{"formula": "6H-barium ruthenate", "case": "phosphorus substitutional on oxygen (P_O) (site 2 of 2), site fraction 1/18", "xc": "DFT (PBEsol)", "density of states N(E) averaged over approximately EF ± 0.4 eV [states/eV per atom]": 0.621}